DFT results

[rev-vdW-DF2] dissociation of adsorbed cyclo[C(CH2CH3)(O)CHCHCHCH] into adsorbed EtCp and adsorbed O on the Ir(100) surface (remark: not checked against measurements): reaction energy (each species adsorbed separately) = -0.70 eV
[rev-vdW-DF2] reaction AlCpCl* → AlCl* + (Cp)* on Al-terminated NiAl(100) (remark: this method puts whole depositions too far uphill; an adsorbate's ring lies on the surface, and has nearly left its metal): reaction energy (each species adsorbed separately) = -0.76 eV
[HSE06-D3(BJ)//r²SCAN+rVV10] a-Si3N4 with 4.3 NH2/nm² and 4.3 NH/nm², etch step (*N)2(*NH)Si(NH2) + HCl(g) → (*N)(*NH)SiCl(NH2) + *NH (HCl breaking the Si-N back bond (to *N)), reacting Si initially has N nearest neighbors at 1.71, 1.71, 1.81 and 1.85 Å and loses its bond to the one at 1.85 Å, 1.16 nm² cell (remark: not checked against measurements; its edge-sharing tetrahedra may be unusually reactive; one patch of a glass that a learned potential made; one site of one small amorphous model; the surface is metastable, as it has a lower form): reaction energy (from the separated reactants to the product) = -1.81 eV
[rev-vdW-DF2] reaction Ru(chd)(CO)3* → Ru(cyclo[CH2CHCHCHCHCH])(CO)3* + H* on Ru(10-15) precovered with 5.9 CO per nm², 1.69 nm² cell, chd: 1,3-cyclohexadiene (remark: this method puts whole depositions too far uphill; an adsorbate's ring lies on the surface, and has nearly left its metal; an adsorbed state may be short-lived): reaction energy (each species adsorbed separately) = -0.89 eV
[rev-vdW-DF2] bond scission of adsorbed Al(CH3)2Cl2 that gives Al(CH3)Cl2* and CH3* on the Al-terminated (10-11) surface of Ni2Al3 (remark: this method puts whole depositions too far uphill): reaction energy (each species adsorbed separately) = -0.76 eV
[r²SCAN+rVV10//rev-vdW-DF2] elementary step ZrHCl3(ads) + H(ads) → ZrCl3(ads) + H2(ads) on D023-ZrAl3(110) (Al termination) (remark: this method puts whole depositions too far uphill): reaction energy (each species adsorbed separately) = 1.20 eV
[rev-vdW-DF2] the reaction SiF4* → SiF3* + F* on Pt(111) (remark: not checked against measurements): reaction energy (each species adsorbed separately) = 0.99 eV
[PBE0-D3(BJ) on r²SCAN+rVV10 geometries] F-doped silicon oxide (SiOF) with 7 at.% F (amorphous Si36F8O68 model), reaction Si-F + H2S → Si-SH + HF of one molecule with one Si-F bond, minimum over the sampled bonds of this type (remark: the same calculation in r2SCAN+rVV10 missed its lab check on reaction energies; the glass is a bond-switching model): reaction energy (from the free gas and the empty glass, with the by-product removed to the gas, negative if favourable) = 0.63 eV
[RPBE//rev-vdW-DF2] loss of one H atom from adsorbed CH3NC(CH3)NCH2 to the Al/Ru-terminated RuAl(110) surface, leaving CH3NC(CH3)NCH* and H* (remark: not checked against measurements): reaction energy (each species adsorbed separately) = -0.54 eV
[r²SCAN+rVV10//rev-vdW-DF2] C2_ads → 2 C_ads on Mo5Si3(110) (Si-term.) (remark: not checked against measurements): reaction energy (each species adsorbed separately) = -0.03 eV
[rev-vdW-DF2] the reaction (Cp)* → cyclo[CCHCHCHCH]* + H* on Mo/Si-terminated tetragonal MoSi2(110) (remark: not checked against measurements): reaction energy (each species adsorbed separately) = -0.03 eV
[rev-vdW-DF2] loss of one H atom from adsorbed CHNH to the Si/Ti-terminated Ti5Si3(0001) surface, leaving CNH* and H* (remark: not checked against measurements; the program warned about an electronic state; an adsorbed atom has sunk below the surface): reaction energy (each species adsorbed separately) = -0.89 eV